Relaxed structures from a DFT study of Cl on O's site next to Zn on Ga's site in Ga2O3 (C2/m)

They can include metastable forms and reference structures, such as a clean host or a free molecule. Learned potentials proposed many of the starting structures, and made any amorphous part.

A periodic cell (ClGa67O101Zn), relaxed in HSEsol:
170
Lattice="-3.3306 -4.5281 -11.1936 -1.3762 -12.0749 5.5968 -10.7897 6.0374 -5.5968" pbc="T T T"
Ga -13.435 1.511 -15.147
O -12.966 -4.528 -13.38
O -12.997 -1.498 -13.388
O -12.992 1.504 -13.381
Ga -10.107 -3.034 -12.82
Ga -10.114 -0.013 -12.835
O -9.113 -4.548 -12.558
O -9.126 -1.52 -12.544
Ga -13.309 -6.033 -12.224
Ga -13.318 -3.008 -12.243
Ga -13.331 0.002 -12.229
O -11.439 -6.033 -11.553
O -5.318 -4.499 -11.57
O -11.469 -2.985 -11.566
O -11.447 0.004 -11.551
O -7.296 -6.039 -10.987
O -13.48 -7.546 -10.84
O -13.486 -4.525 -10.84
O -7.39 -3.024 -10.829
O -13.49 -1.493 -10.843
Ga -11.602 -10.575 -10.15
Ga -5.519 -6.038 -10.175
Ga -5.508 -3.016 -10.17
Ga -11.608 -1.502 -10.16
Ga -11.609 1.506 -10.164
Ga -11.646 -7.575 -10.137
Zn -8.959 -6.039 -10.108
Ga -11.648 -4.5 -10.141
O -9.812 -7.661 -9.856
O -3.622 -6.034 -9.86
O -9.814 -4.417 -9.858
O -9.714 -1.501 -9.814
O -9.715 1.501 -9.829
Ga -8.726 -9.054 -9.527
Ga -8.727 -3.026 -9.534
Ga -8.724 -0.002 -9.544
O -11.954 -12.085 -8.997
O -12.016 -9.092 -8.992
O -5.801 -7.561 -9.018
O -11.981 -6.037 -9.005
O -5.803 -4.514 -9.02
O -12.022 -2.985 -8.995
O -5.859 -1.509 -9.007
O -11.964 0.006 -9.007
O -11.931 3.02 -9.021
Cl -7.974 -6.041 -7.995
O -8.251 -12.112 -7.78
O -8.269 -2.987 -7.758
O -8.241 0.024 -7.789
O -8.269 -9.095 -7.75
Ga -11.488 -9.073 -7.255
Ga -11.473 -6.04 -7.264
Ga -11.496 -3.006 -7.256
Ga -11.47 3.014 -7.26
Ga -5.402 -13.587 -7.243
Ga -5.406 -10.573 -7.24
Ga -5.408 -7.557 -7.238
Ga -5.406 -4.513 -7.242
Ga -5.404 -1.502 -7.247
Ga -11.495 0.003 -7.248
O -4.415 -12.079 -6.958
O -10.489 -7.557 -6.967
O -10.492 -4.52 -6.969
O -10.502 -1.503 -6.956
O -10.489 1.502 -6.974
O -10.484 4.523 -6.983
O -10.499 -10.579 -6.949
O -4.425 -9.064 -6.944
O -4.447 -6.034 -6.937
O -4.42 -3.008 -6.949
Ga -8.608 -13.614 -6.619
Ga -8.6 -10.623 -6.634
Ga -2.518 -3.017 -6.647
Ga -8.601 -1.461 -6.642
Ga -8.603 1.519 -6.622
Ga -8.652 -7.69 -6.49
Ga -8.655 -4.391 -6.497
O -6.727 -13.585 -5.951
O -12.811 -9.059 -5.961
O -12.796 -6.036 -5.965
O -6.731 -1.501 -5.951
O -6.731 -10.575 -5.94
O -6.736 -7.581 -5.919
O -6.737 -4.496 -5.925
O -6.728 1.511 -5.942
O -8.777 -6.037 -5.259
O -2.671 -1.504 -5.267
O -8.768 -12.084 -5.236
O -8.777 -9.098 -5.185
O -2.692 -4.521 -5.244
O -8.781 -2.981 -5.195
O -8.767 0.006 -5.245
O -8.769 3.013 -5.233
Ga -6.891 -12.079 -4.553
Ga -12.972 -7.547 -4.574
Ga -6.89 0.011 -4.563
Ga -6.873 -9.069 -4.525
Ga -6.889 -6.034 -4.538
Ga -6.876 -3.007 -4.542
Ga -6.899 3.013 -4.542
O -11.07 -7.552 -4.256
O -11.068 -4.526 -4.251
O -4.987 -15.083 -4.247
O -4.996 -12.07 -4.232
O -4.989 -9.052 -4.215
O -5.002 -6.036 -4.224
O -4.993 -3.016 -4.235
O -11.089 -1.501 -4.23
O -4.998 0.001 -4.246
O -11.074 1.498 -4.245
Ga -4.004 -1.505 -3.992
Ga -10.115 3.02 -3.957
Ga -4.013 -13.579 -3.949
Ga -4.011 -10.564 -3.94
Ga -10.125 -9.071 -3.909
Ga -4.003 -7.54 -3.935
Ga -10.102 -6.041 -3.941
Ga -4.012 -4.528 -3.949
Ga -10.124 -3.006 -3.913
Ga -10.091 0 -3.947
O -7.23 -10.572 -3.395
O -7.247 -7.543 -3.397
O -7.24 -4.522 -3.396
O -7.254 -1.499 -3.425
O -7.238 1.501 -3.395
O -3.488 -1.511 -2.263
O -3.547 -13.581 -2.193
O -3.551 -10.56 -2.181
O -9.625 -9.054 -2.17
O -3.562 -7.534 -2.171
O -9.632 -6.046 -2.192
O -3.552 -4.531 -2.189
O -9.624 -3.015 -2.175
O -3.546 1.503 -2.195
Ga -6.805 -1.506 -1.674
Ga -6.773 -10.564 -1.633
Ga -6.78 -7.539 -1.634
Ga -6.778 -4.513 -1.625
O -5.787 -12.073 -1.359
O -5.794 -9.05 -1.357
O -11.859 -4.524 -1.382
O -5.786 -2.997 -1.369
O -5.798 -6.028 -1.349
Ga -3.854 -3.001 -1.08
Ga -3.85 -0.024 -1.082
Ga -3.886 -12.073 -1.046
Ga -3.897 -9.05 -1.033
Ga -9.977 -7.545 -1.021
Ga -3.906 -6.026 -1.018
Ga -9.975 -4.537 -1.039
O -2.02 -9.056 -0.354
O -2.026 -6.043 -0.353
O -8.131 -4.559 -0.364
O -1.991 -3.052 -0.373
O -8.106 -7.553 -0.343
O -4.056 -10.568 0.354
O -4.064 -7.552 0.365
O -10.152 -6.051 0.352
O -4.063 -4.526 0.368
Ga -2.182 -10.564 1.027
Ga -2.195 -7.545 1.043
Ga -2.183 -4.535 1.028
O -6.378 -9.065 1.365
O -6.379 -6.053 1.387
Ga -5.387 -10.568 1.643
Ga -5.394 -7.557 1.655
O -2.507 -12.074 2.17
O -2.521 -9.062 2.186
O -2.538 -6.04 2.193
Ga -2.048 -12.075 3.932

A periodic cell (ClGa135O203Zn, charge +2), relaxed in r2SCAN:
340
Lattice="-8.901 -7.5993 11.2827 -7.5146 13.6787 5.6413 -10.8701 -12.1589 -5.6413" pbc="T T T"
O -11.173 -10.661 -4.258
Ga -10.221 -9.146 -3.904
O -7.324 -7.594 -3.404
O -9.682 -9.115 -2.17
O -9.691 -6.075 -2.211
Ga -12.899 -12.135 -1.718
Ga -12.957 -9.106 -1.663
Ga -12.959 -6.076 -1.662
Ga -6.834 -4.557 -1.658
Ga -12.962 -3.039 -1.655
O -11.941 -10.613 -1.387
O -11.953 -7.592 -1.385
O -5.838 -6.075 -1.382
O -11.961 -4.558 -1.387
O -5.842 -3.037 -1.389
Ga -3.924 -3.039 -1.063
Ga -10.05 -7.591 -1.024
Ga -10.061 -4.558 -1.033
Ga -16.182 -3.056 -1.046
O -14.246 -12.089 -0.429
O -14.298 -9.103 -0.367
O -14.292 -6.077 -0.359
O -8.167 -4.559 -0.356
O -14.292 -3.043 -0.351
O -8.169 -1.509 -0.368
O -8.166 -7.59 -0.333
O -14.29 -0.009 -0.346
O -16.349 -10.642 0.349
O -4.086 -1.523 0.325
O -10.233 0.016 0.345
O -10.213 -9.11 0.376
O -16.353 -7.594 0.35
O -10.219 -6.072 0.362
O -16.349 -4.561 0.354
O -10.226 -3.042 0.358
O -16.348 -1.528 0.361
O -16.342 1.501 0.367
Ga -14.416 -13.521 0.881
Ga -14.458 -10.567 1.021
Ga -14.466 -7.571 1.046
Ga -14.46 -4.551 1.049
Ga -8.336 -3.045 1.024
Ga -2.202 -1.526 1.033
Ga -8.337 0.021 1.016
Ga -2.207 1.517 1.029
Ga -8.337 3.044 1.05
Ga -8.331 -6.073 1.069
Ga -14.457 -1.527 1.057
Ga -14.448 1.496 1.061
O -12.547 -10.616 1.364
O -12.555 -7.593 1.367
O -6.417 -6.075 1.386
O -12.551 -4.552 1.374
O -18.68 -3.044 1.386
O -6.43 -3.038 1.371
O -12.547 -1.52 1.381
O -18.68 -0.008 1.384
O -6.433 0.006 1.37
O -12.543 1.515 1.377
O -6.429 3.05 1.363
Ga -5.431 -1.515 1.602
Ga -5.438 1.53 1.632
Ga -17.678 -10.672 1.673
Ga -11.553 -9.103 1.671
Ga -17.687 -7.604 1.653
Ga -11.566 -6.075 1.66
Ga -17.68 -4.563 1.657
Ga -5.428 -4.553 1.658
Ga -11.554 -3.038 1.67
Ga -17.683 -1.527 1.664
Ga -11.551 -0.005 1.67
Ga -17.681 1.506 1.669
Ga -11.555 3.037 1.663
O -8.724 -1.511 2.148
O -14.754 -12.099 2.159
O -14.828 -9.088 2.206
O -8.679 -7.59 2.222
O -14.82 -6.063 2.207
O -8.669 -4.544 2.218
O -14.822 -3.038 2.213
O -14.817 -0.009 2.218
O -2.553 -0.002 2.18
O -8.683 1.519 2.207
O -14.799 3.007 2.241
O -2.533 3.04 2.199
O -8.698 4.563 2.201
O -15.2 -14.8 2.559
Cl -16.634 -14.007 2.939
O -4.899 -1.521 3.347
O -11.089 -9.11 3.441
O -17.201 -7.58 3.426
O -11.093 -6.084 3.428
O -17.231 -4.552 3.438
O -4.968 -4.551 3.449
O -11.077 -3.036 3.442
O -17.236 -1.519 3.444
O -11.075 -0.005 3.441
O -17.226 1.522 3.447
O -4.973 1.54 3.407
O -11.096 3.044 3.434
O -4.958 4.557 3.431
O -4.948 7.591 3.432
O -17.229 -16.773 3.497
O -17.215 -10.653 3.473
O -11.08 6.077 3.456
Ga -20.441 -4.583 3.929
Ga -8.292 -1.508 3.895
Ga -14.34 -12.109 3.952
Ga -14.351 -9.093 3.976
Ga -8.219 -7.591 3.993
Ga -14.351 -6.066 3.98
Ga -8.226 -4.533 4.001
Ga -14.35 -3.036 3.985
Ga -20.447 -1.521 3.974
Ga -14.347 -0.005 3.991
Ga -8.221 1.514 3.987
Ga -14.337 3.026 4.019
Ga -8.222 4.558 3.974
Ga -14.351 6.082 4.011
Ga -8.218 7.594 3.973
O -19.422 -12.188 4.231
O -13.355 -10.61 4.272
O -19.466 -9.131 4.275
O -13.358 -7.584 4.268
O -19.475 -6.098 4.265
O -7.232 -6.059 4.286
O -13.354 -4.552 4.268
O -19.494 -3.053 4.301
O -7.234 -2.988 4.288
O -13.352 -1.522 4.273
O -19.484 0.004 4.295
O -7.236 -0.031 4.279
O -13.345 1.507 4.281
O -7.232 3.037 4.266
O -13.354 4.56 4.258
O -7.225 6.075 4.259
O -7.221 9.109 4.266
Ga -5.285 -3.006 4.538
Ga -5.28 0.011 4.499
Ga -11.435 -10.624 4.599
Ga -17.558 -9.063 4.582
Ga -11.445 -7.593 4.596
Ga -17.568 -6.065 4.593
Ga -11.446 -4.569 4.583
Ga -17.569 -3.037 4.598
Ga -11.446 -1.522 4.604
Ga -17.563 0.003 4.601
Ga -11.436 1.521 4.592
Ga -17.56 3.042 4.622
Ga -5.328 3.047 4.594
Ga -11.443 4.552 4.608
Ga -5.314 6.076 4.588
Ga -11.442 7.602 4.605
Ga -17.653 -15.406 4.806
Ga -17.626 -11.978 4.808
O -21.811 -4.6 5.215
O -15.712 -12.182 5.252
O -15.687 -9.119 5.289
O -9.552 -7.604 5.291
O -15.689 -6.064 5.287
O -9.58 -4.59 5.275
O -15.69 -3.034 5.289
O -9.54 -1.519 5.284
O -15.688 -0.002 5.293
O -9.564 1.534 5.283
O -15.682 3.031 5.305
O -9.549 4.558 5.287
O -9.552 7.601 5.279
O -9.549 10.635 5.282
O -15.722 -15.222 5.379
O -21.761 -1.536 5.362
O -5.365 -1.492 5.817
O -17.755 -13.688 5.909
O -11.607 -9.122 5.996
O -17.737 -7.584 5.997
O -11.617 -6.093 5.992
O -17.759 -4.54 6.009
O -11.619 -3.043 6.001
O -17.754 -1.517 6.009
O -11.611 -0.004 6.003
O -17.75 1.515 6.013
O -11.611 3.044 5.999
O -11.611 6.079 5.997
O -11.609 9.126 5.998
O -17.75 -16.787 6.102
O -17.741 -10.582 6.08
O -5.452 -4.51 6.051
Ga -21.944 -3.185 6.494
Zn -7.156 -1.548 6.465
Ga -15.841 -13.682 6.732
Ga -21.968 -12.164 6.682
Ga -15.82 -10.598 6.729
Ga -21.981 -9.13 6.69
Ga -9.715 -9.129 6.691
Ga -15.846 -7.576 6.695
Ga -21.989 -6.125 6.689
Ga -9.722 -6.099 6.685
Ga -15.855 -4.547 6.697
Ga -9.777 -3.087 6.714
Ga -15.851 -1.516 6.698
Ga -9.755 0.018 6.715
Ga -15.851 1.52 6.709
Ga -9.71 3.038 6.69
Ga -15.849 4.562 6.714
Ga -9.714 6.072 6.676
Ga -9.713 9.119 6.674
O -20.041 -15.206 6.985
O -20.036 -12.152 6.981
O -13.931 -10.646 7.01
O -20.074 -9.095 7.018
O -13.942 -7.598 7.015
O -20.082 -6.062 7.006
O -7.806 -6.103 7.039
O -13.946 -4.559 7.019
O -7.92 -3.157 7.014
O -13.944 -1.519 7.021
O -13.94 1.518 7.026
O -7.799 3.027 7.044
O -13.938 4.553 7.014
O -7.809 6.079 7.018
O -20.136 -3.006 7.066
O -20.113 -0.001 7.063
O -7.888 0.05 7.071
Ga -19.082 -13.68 7.311
Ga -12.933 -12.166 7.301
Ga -12.941 -9.115 7.293
Ga -19.075 -7.576 7.3
Ga -12.944 -6.076 7.298
Ga -6.836 -4.57 7.342
Ga -19.097 -4.539 7.305
Ga -12.956 -3.04 7.308
Ga -19.077 -1.507 7.307
Ga -12.948 -0.002 7.308
Ga -19.089 1.537 7.309
Ga -12.939 3.035 7.307
Ga -12.947 6.074 7.295
Ga -19.115 -10.61 7.361
O -22.297 -13.682 7.839
O -16.206 -12.155 7.836
O -22.302 -10.649 7.845
O -10.071 -7.616 7.847
O -22.334 -4.543 7.81
O -10.069 4.558 7.847
O -10.08 7.597 7.825
O -16.195 -9.095 7.856
O -22.341 -7.611 7.854
O -16.212 -6.067 7.85
O -10.136 -4.609 7.864
O -16.21 -3.032 7.855
O -10.11 -1.532 7.85
O -16.208 0 7.858
O -10.119 1.538 7.864
O -16.204 3.04 7.862
O -10.066 10.634 7.854
O -18.598 -10.632 9.1
O -24.719 -9.142 9.077
O -12.475 -9.123 9.062
O -18.618 -7.584 9.073
O -24.704 -6.121 9.075
O -12.479 -6.079 9.072
O -18.625 -4.541 9.072
O -12.474 -3.041 9.077
O -18.628 -1.506 9.08
O -12.472 -0.004 9.079
O -18.616 1.534 9.076
O -12.474 3.037 9.08
O -12.487 6.07 9.069
Ga -15.727 -9.106 9.627
Ga -21.862 -7.598 9.627
Ga -9.6 -7.616 9.616
Ga -15.731 -6.071 9.619
Ga -21.9 -4.553 9.598
Ga -9.606 -4.588 9.609
Ga -15.723 -3.034 9.623
Ga -9.598 -1.535 9.599
Ga -15.716 0.002 9.624
Ga -9.59 1.509 9.611
Ga -15.725 3.042 9.631
Ga -9.604 4.543 9.617
O -20.868 -9.117 9.905
O -14.736 -7.589 9.913
O -20.888 -6.059 9.887
O -8.602 -6.098 9.921
O -14.736 -4.555 9.908
O -8.574 -3.053 9.869
O -20.882 -3.026 9.851
Ga -21.783 -1.482 9.912
O -14.73 -1.518 9.912
O -20.852 0.056 9.939
O -14.73 1.522 9.914
O -14.737 4.566 9.915
Ga -18.963 -9.105 10.244
Ga -25.077 -7.637 10.239
Ga -12.82 -7.599 10.214
Ga -18.974 -6.067 10.229
Ga -25.08 -4.648 10.249
Ga -12.825 -4.56 10.226
Ga -18.938 -3.033 10.238
Ga -12.819 -1.523 10.233
Ga -18.923 0.024 10.243
Ga -12.819 1.513 10.232
Ga -12.831 4.548 10.228
Ga -12.857 7.576 10.204
O -10.937 -7.603 10.912
O -17.076 -6.066 10.916
O -23.195 -4.56 10.942
O -10.926 -4.558 10.92
O -17.067 -3.03 10.922
O -10.913 -1.525 10.916
O -17.061 -0.001 10.924
O -10.916 1.503 10.92
O -17.064 3.037 10.93
O -10.94 4.551 10.924
O -12.99 -6.074 11.631
O -19.131 -4.548 11.63
O -12.983 -3.038 11.64
O -19.137 -1.52 11.632
O -12.98 -0.007 11.641
O -19.115 1.524 11.642
O -12.986 3.028 11.642
O -12.992 6.084 11.635
Ga -11.102 -3.043 12.323
Ga -17.224 -1.52 12.329
Ga -17.226 1.521 12.338
Ga -23.356 -3.078 12.425
O -21.441 -3.03 12.64
O -21.446 -0.015 12.648
O -15.32 -1.521 12.656
O -15.319 1.509 12.659
O -15.317 4.542 12.66
Ga -14.325 -3.038 12.941
Ga -14.32 -0.007 12.943
Ga -14.324 3.024 12.947
Ga -14.328 6.059 12.946
Ga -20.429 -1.523 12.979
O -17.596 -0.005 13.483
O -17.585 3.033 13.493
O -19.996 1.514 14.716
Ga -17.109 3.031 15.262
O -16.115 4.549 15.553

A periodic cell (ClGa135O203Zn, charge +1, net moment 1 μB), relaxed in r2SCAN:
340
Lattice="-8.901 -7.5993 11.2827 -7.5146 13.6787 5.6413 -10.8701 -12.1589 -5.6413" pbc="T T T"
O -11.168 -10.65 -4.262
Ga -10.197 -9.134 -3.934
O -7.305 -7.597 -3.431
O -9.687 -9.115 -2.185
O -9.698 -6.079 -2.197
Ga -12.925 -12.153 -1.678
Ga -12.957 -9.117 -1.66
Ga -12.96 -6.081 -1.663
Ga -6.832 -4.556 -1.658
Ga -12.961 -3.042 -1.66
O -11.946 -10.627 -1.387
O -11.959 -7.598 -1.382
O -5.838 -6.074 -1.377
O -11.964 -4.561 -1.381
O -5.838 -3.036 -1.377
Ga -3.921 -3.038 -1.058
Ga -10.051 -7.597 -1.028
Ga -10.058 -4.562 -1.033
Ga -16.182 -3.053 -1.049
O -14.256 -12.134 -0.381
O -14.296 -9.119 -0.361
O -14.294 -6.083 -0.36
O -8.167 -4.559 -0.352
O -14.293 -3.045 -0.357
O -8.165 -1.517 -0.359
O -14.291 -0.008 -0.355
O -8.164 -7.591 -0.347
O -4.087 -1.518 0.333
O -16.347 -10.648 0.366
O -10.213 -9.11 0.367
O -16.351 -7.6 0.358
O -10.22 -6.075 0.365
O -16.349 -4.563 0.355
O -10.223 -3.042 0.363
O -16.347 -1.526 0.356
O -10.222 0.001 0.356
O -16.347 1.508 0.359
Ga -14.442 -13.679 1.026
Ga -14.444 -10.632 1.034
Ga -14.463 -7.6 1.049
Ga -14.463 -4.562 1.046
Ga -8.335 -3.046 1.035
Ga -14.459 -1.525 1.047
Ga -2.199 -1.52 1.038
Ga -8.334 0.01 1.032
Ga -2.206 1.517 1.044
Ga -8.33 -6.077 1.06
Ga -14.454 1.51 1.051
Ga -8.333 3.04 1.05
O -12.535 -10.627 1.365
O -12.552 -7.602 1.367
O -6.421 -6.078 1.378
O -12.552 -4.56 1.371
O -18.676 -3.035 1.372
O -6.431 -3.042 1.373
O -12.549 -1.521 1.376
O -18.674 -0.001 1.371
O -6.431 0.004 1.374
O -12.546 1.518 1.377
O -6.423 3.042 1.371
Ga -5.434 -1.519 1.61
Ga -17.675 -10.622 1.68
Ga -11.549 -9.113 1.667
Ga -17.689 -7.583 1.659
Ga -11.565 -6.082 1.659
Ga -17.682 -4.552 1.662
Ga -5.429 -4.559 1.653
Ga -11.56 -3.042 1.664
Ga -17.68 -1.519 1.662
Ga -11.557 -0.002 1.662
Ga -17.68 1.515 1.668
Ga -5.432 1.523 1.652
Ga -11.551 3.038 1.66
O -14.746 -12.146 2.188
O -14.815 -9.12 2.205
O -8.683 -7.594 2.214
O -14.811 -6.08 2.203
O -8.677 -4.551 2.218
O -14.813 -3.042 2.203
O -8.699 -1.518 2.184
O -14.812 -0.004 2.206
O -2.552 -0.001 2.198
O -8.678 1.514 2.213
O -14.804 3.029 2.216
O -2.546 3.04 2.204
O -8.686 4.557 2.206
Cl -16.958 -13.679 3.21
O -11.087 -9.12 3.439
O -17.21 -7.571 3.431
O -11.097 -6.09 3.429
O -17.202 -4.551 3.432
O -4.972 -4.56 3.431
O -11.092 -3.041 3.438
O -17.203 -1.516 3.433
O -4.927 -1.519 3.361
O -11.091 -0.001 3.437
O -17.203 1.526 3.437
O -4.971 1.524 3.428
O -11.094 3.05 3.433
O -4.961 4.552 3.436
O -11.087 6.084 3.439
O -4.953 7.589 3.432
O -17.232 -16.754 3.469
O -17.234 -10.605 3.467
Ga -8.257 -1.519 3.941
Ga -14.342 -12.149 3.981
Ga -14.35 -9.116 3.979
Ga -8.213 -7.596 3.985
Ga -14.349 -6.082 3.977
Ga -20.473 -4.553 3.976
Ga -8.218 -4.554 3.995
Ga -14.351 -3.042 3.976
Ga -20.44 -1.519 3.963
Ga -14.349 0 3.979
Ga -8.221 1.515 3.991
Ga -14.344 3.041 3.991
Ga -8.218 4.556 3.979
Ga -14.349 6.085 3.987
Ga -8.218 7.593 3.977
O -19.468 -12.149 4.244
O -19.456 0.004 4.249
O -13.355 -10.632 4.279
O -19.483 -9.107 4.272
O -13.355 -7.6 4.266
O -19.479 -6.072 4.265
O -7.226 -6.072 4.28
O -13.356 -4.561 4.264
O -19.462 -3.044 4.254
O -7.228 -3.017 4.299
O -13.358 -1.521 4.265
O -7.228 -0.02 4.297
O -13.354 1.518 4.269
O -7.228 3.034 4.274
O -13.355 4.565 4.265
O -7.223 6.074 4.264
O -7.221 9.11 4.262
Ga -11.44 -10.641 4.593
Ga -17.57 -9.061 4.595
Ga -11.444 -7.605 4.595
Ga -17.568 -6.057 4.593
Ga -11.452 -4.575 4.58
Ga -17.559 -3.034 4.591
Ga -5.259 -3.029 4.552
Ga -11.456 -1.521 4.588
Ga -17.555 0.004 4.594
Ga -5.26 -0.008 4.551
Ga -11.45 1.534 4.581
Ga -17.559 3.04 4.609
Ga -5.319 3.037 4.603
Ga -11.445 4.567 4.596
Ga -5.313 6.073 4.592
Ga -11.443 7.603 4.596
Ga -17.618 -15.341 4.746
Ga -17.62 -12.018 4.744
O -15.686 -15.23 5.307
O -15.687 -12.128 5.306
O -15.684 -9.112 5.29
O -9.551 -7.604 5.285
O -15.678 -6.077 5.286
O -21.809 -4.558 5.281
O -9.581 -4.583 5.269
O -15.677 -3.039 5.287
O -21.771 -1.541 5.26
O -9.559 -1.521 5.279
O -15.677 0.004 5.288
O -9.581 1.542 5.269
O -15.675 3.044 5.295
O -9.554 4.566 5.284
O -9.552 7.603 5.283
O -9.549 10.638 5.277
O -5.385 -1.518 5.846
O -17.749 -13.679 5.981
O -11.605 -9.123 5.996
O -17.738 -7.589 6
O -11.613 -6.089 5.995
O -17.73 -4.56 5.997
O -5.476 -4.549 6.009
O -11.628 -3.039 5.999
O -17.732 -1.519 5.997
O -11.628 -0.001 5.999
O -17.731 1.526 6
O -11.615 3.051 5.996
O -11.61 6.087 6
O -11.608 9.126 5.995
O -17.746 -16.76 6.054
O -17.749 -10.598 6.052
Ga -15.836 -13.678 6.702
Ga -21.973 -12.159 6.686
Ga -15.825 -10.619 6.716
Ga -21.982 -9.115 6.691
Ga -9.718 -9.131 6.687
Ga -15.842 -7.588 6.689
Ga -21.976 -6.08 6.693
Ga -9.718 -6.099 6.682
Ga -15.847 -4.557 6.69
Ga -9.785 -3.074 6.682
Ga -21.958 -3.047 6.676
Ga -15.855 -1.517 6.692
Zn -7.049 -1.521 6.722
Ga -9.784 0.033 6.683
Ga -15.849 1.525 6.697
Ga -9.72 3.059 6.683
Ga -15.843 4.564 6.699
Ga -9.721 6.09 6.689
Ga -9.715 9.122 6.681
O -20.052 -15.202 7.002
O -20.053 -12.158 7.001
O -13.927 -10.636 7.028
O -20.074 -9.109 7.022
O -13.935 -7.597 7.02
O -20.065 -6.078 7.017
O -7.81 -6.097 7.034
O -13.94 -4.562 7.019
O -7.907 -3.157 6.969
O -20.049 -3.05 7.006
O -13.946 -1.517 7.019
O -20.05 0.001 6.995
O -7.907 0.116 6.968
O -13.94 1.529 7.022
O -7.811 3.056 7.031
O -13.935 4.565 7.023
O -7.812 6.093 7.016
Ga -19.075 -13.68 7.323
Ga -12.935 -12.159 7.305
Ga -19.102 -10.625 7.344
Ga -12.934 -9.113 7.3
Ga -19.073 -7.594 7.306
Ga -12.941 -6.078 7.302
Ga -19.062 -4.564 7.304
Ga -6.803 -4.577 7.324
Ga -12.963 -3.038 7.308
Ga -19.072 -1.523 7.299
Ga -12.963 0.005 7.309
Ga -19.073 1.524 7.3
Ga -12.941 3.046 7.308
Ga -12.94 6.083 7.309
O -22.313 -13.68 7.841
O -22.316 -10.642 7.846
O -22.332 -7.599 7.849
O -10.075 -7.612 7.846
O -16.201 -6.075 7.849
O -22.329 -4.56 7.848
O -16.201 -3.038 7.849
O -22.26 -1.533 7.83
O -10.065 -1.521 7.84
O -10.078 4.572 7.847
O -10.077 7.609 7.846
O -10.063 10.642 7.838
O -16.207 -12.156 7.85
O -16.195 -9.106 7.853
O -10.115 -4.588 7.855
O -16.201 0.003 7.851
O -10.116 1.548 7.854
O -16.201 3.044 7.854
O -18.602 -10.639 9.096
O -24.725 -9.137 9.075
O -12.467 -9.117 9.07
O -18.603 -7.6 9.078
O -24.724 -6.111 9.075
O -12.474 -6.075 9.077
O -18.6 -4.561 9.078
O -12.471 -3.036 9.075
O -18.617 -1.52 9.076
O -12.47 0 9.076
O -18.618 1.517 9.077
O -12.474 3.043 9.081
O -12.478 6.087 9.083
Ga -15.728 -9.112 9.624
Ga -21.86 -7.603 9.621
Ga -9.602 -7.613 9.616
Ga -15.729 -6.075 9.62
Ga -21.862 -4.567 9.621
Ga -9.608 -4.579 9.617
Ga -15.732 -3.036 9.622
Ga -21.856 -1.535 9.623
Ga -9.592 -1.521 9.613
Ga -15.732 0.001 9.623
Ga -9.611 1.537 9.617
Ga -15.727 3.041 9.625
Ga -9.609 4.572 9.62
O -20.866 -9.123 9.908
O -14.735 -7.593 9.913
O -20.867 -6.084 9.909
O -8.609 -6.092 9.913
O -14.736 -4.555 9.909
O -20.868 -3.051 9.92
O -8.596 -3.051 9.886
O -14.735 -1.518 9.907
O -20.887 -0.002 9.925
O -14.735 1.519 9.908
O -14.736 4.562 9.912
Ga -18.959 -9.114 10.243
Ga -25.081 -7.626 10.236
Ga -12.821 -7.598 10.225
Ga -18.957 -6.077 10.232
Ga -25.081 -4.619 10.238
Ga -12.827 -4.558 10.236
Ga -18.955 -3.041 10.234
Ga -12.825 -1.518 10.238
Ga -18.964 -0.002 10.235
Ga -12.827 1.522 10.237
Ga -12.827 4.565 10.237
Ga -12.832 7.604 10.247
O -10.936 -7.599 10.92
O -17.066 -6.078 10.925
O -23.196 -4.57 10.933
O -10.934 -4.558 10.925
O -17.068 -3.038 10.924
O -10.924 -1.521 10.917
O -17.07 -0.003 10.923
O -10.935 1.517 10.926
O -17.067 3.033 10.924
O -10.941 4.562 10.927
O -12.992 -6.077 11.639
O -19.118 -4.564 11.641
O -12.989 -3.038 11.64
O -19.124 -1.521 11.64
O -12.988 -0.005 11.64
O -19.124 1.516 11.638
O -12.993 3.035 11.642
O -12.994 6.079 11.644
Ga -11.102 -3.042 12.328
Ga -17.234 -1.523 12.328
Ga -17.233 1.512 12.327
Ga -23.339 -3.057 12.362
O -21.441 -3.039 12.666
O -15.322 -1.524 12.654
O -21.45 0.001 12.663
O -15.322 1.51 12.654
O -15.324 4.545 12.658
Ga -14.328 -3.041 12.946
Ga -20.45 -1.517 12.95
Ga -14.328 -0.007 12.944
Ga -14.33 3.028 12.945
Ga -14.332 6.062 12.944
O -17.588 -0.006 13.486
O -17.588 3.029 13.486
O -19.987 1.519 14.718
Ga -17.115 3.029 15.257
O -16.121 4.549 15.547
